Calculated properties

| Compound | Space group | System | Functional | Remark | Result |
|---|---|---|---|---|---|
| silicon-I | - | complex of Zn on a lattice site and the vacancy, ground-state configuration in each charge state | DD-r2SCAN | - | P_min (q = -1, EF at VBM), lowest principal value of the elastic dipole tensor Pij (P > 0 for expansion) -24.4 eV; elastic dipole tensor, middle principal component, q = -1, EF at VBM, positive if the defect expands the lattice -13.7 eV; largest eigenvalue of the defect force-dipole tensor at charge -1, with the Fermi level at the valence band edge (positive when the defect expands the lattice) -6.3 eV |
| gaseous NbH | - | name: niobium monohydride | ωB97M-V//ωB97X-D3(BJ) | not checked against measurements; a ground state's spin is unsure | adiabatic electron affinity (AEA) 0.72 eV; anion VDE 0.72 eV |
| zinc-blende GaAs | F-43m | vacancy of As, charge 0, spin 1/2, about Cs symmetry, nucleus: As with 4 Ga at 2.44 to 2.51 Å, 5.99 Å from the atom with the most spin, mean of 2 alike | DFT-HSE06 | this charge is never the stable one | ⁷⁵As nuclear quadrupole coupling constant -22.9 MHz; electric field gradient asymmetry parameter 0.87; site spin magnetisation (Voronoi-cell integration) 0.025 electrons; Ns↑ − Ns↓ in the atom's PAW sphere 0.005 electrons; p contribution to the site's PAW-sphere spin magnetisation 0.010 electrons |
| clean NiAl(110) | - | surface Ni atom (bonded to 6 Al and 4 Ni, and to C and S of the adsorbate; 0.1 Å below the adsorbate-free surface's top heavy atom) beside intact adsorbed COS, surface coverage 1.08 nm⁻² | r2SCAN+rVV10 | at best metastable, as a reacted form is lower | smallest bond length d(Ni–Al) 2.42 Å; Ni-Al bond length (max) 2.71 Å; d_min(Ni–Ni) 2.80 Å; maximum Ni–Ni bond length 2.88 Å; Ni–C bond length to the adsorbate 2.30 Å; Ni–S bond length to the adsorbate 2.36 Å |
| Hf0.5Zr0.5O2 (polar orthorhombic Pca2₁) doped with Mg on 3.12% of the cation sublattice and charge-balanced by vacancies on 1.56% of O sites | - | Zr16Hf15MgO63 SQS (one configuration), (111) film strained biaxially by +1%, collective polarization reversal, anions crossing the cation planes, Pbcm-mediated | HSE06 on r2SCAN+rVV10 geometries | not checked against measurements | polarization reversal barrier 176.0 meV per formula unit |
| oxygen vacancy in amorphous In–Ga–O (In:Ga = 3:1) | - | - | HSE06 (relaxed in HSE06) + transition-state theory with r2SCAN prefactors | a learned potential made the glass; not checked against measurements | standard deviation across samples of the Arrhenius activation energy of defect diffusion, charge state +2, 100 to 400 °C 0.20 eV |
| diamond-cubic Ge | Fd-3m | Cr on Ge's site, in its lowest form at each charge | DFT-HSE06 | - | ΔV_rel (q = -1, EF = EV) 4.3 Å³; relaxation volume (charge state -1, electron reservoir at the CBM) -3.8 Å³; lower bound over defect orientations of the formation energy change per unit tensile biaxial strain in the (001) plane, charge -1, Fermi level at VBM -67 meV/%; largest (most positive) strain derivative of the formation energy among defect orientations, (001) biaxial tension, charge state -1, Fermi level at the valence band maximum -5 meV/%; dE_f/dε for uniaxial stress ∥ [110] (ε > 0 in tension, q = -1, EF = E_VBM, min. over orientations) -80 meV/%; maximum strain derivative of the defect formation energy over orientations, uniaxial tension along [110], charge state -1, Fermi level at the VBM 14 meV/% |
| aqueous cleavage of the Hf-O bond of Hf(OH)3-OAl(OH)2(H2O) (a cluster model of doped or mixed HfO2) by OH⁻ | - | 3 more waters included explicitly, 1 mol dm⁻³ etchant, proceeds by hydrolysis | ωB97M-V/C-PCM//B3LYP-D4 | this method missed its lab check; the metal has fewer neighbors than in many solids, so may react far more easily than its film; the metal may hold too few waters; ωB97M-V's barriers on metals are below measured ones; forms with a further bridge, which can be much lower, were left out | Gibbs energy of activation at 25 °C taken as the largest increase from the reactants or any preceding minimum 51.7 kJ/mol; log10 of the Eyring rate constant per bond (s⁻¹) at 25 °C and 1 M etchant 3.7 |
| gas-phase ion-pair formation e⁻ + Sn(tBu) → Sn⁻ + tBu⁺ + e⁻ | - | - | ωB97M-V//ωB97X-D3(BJ) | not checked against measurements | thermodynamic threshold energy at 0 K 7.26 eV |
| the gas-phase dissociation TaF5(SMe2)⁻ → TaF5⁻ + Me2S | - | - | ωB97M-V//ωB97X-D3(BJ) | not checked against measurements | dissociation energy (T = 0 K) 0.54 eV |
| *CH2C(CH)CH2 + *O → *CH2C(C)CH2 + *OH on Mo(111) | - | - | rev-vdW-DF2 | - | carbon-hydrogen distance in the activated complex (bond being broken) 1.39 Å; length of the forming H-O bond in the transition state 1.25 Å; ν_imag of the transition state (magnitude, slab frozen) 1388 1/cm; Bader charge on the adsorbate in the transition state (net) -2.21 e; ZPVE correction to the forward barrier height -0.14 eV |
| a-SiO2 with a surface OH coverage of 4.1 per nm² | - | reaction O-H* + Ru(tmm)(CO)3 → O-Ru(CO)3(tmm·H)* (Ru(tmm)(CO)3 = tricarbonyl(trimethylenemethane)ruthenium) at a full inhibitor layer of 1,3-dimethylimidazol-2-ylidene (bound by IMe + H* → C5H9N2*; 0.7 per nm²), 1.45 nm² supercell | optB88-vdW//r2SCAN+rVV10 | not checked against measurements; one patch of a glass that a learned potential made; the slab has a lower form | ETS relative to the separated reactants 0.39 eV; activation energy Ea referenced to the adsorbed state 1.29 eV; increase in TS energy caused by the inhibitor, relative to the uninhibited surface, each at its best site 0.49 eV; reaction energy to the adsorbed products, relative to the separated reactants -0.71 eV |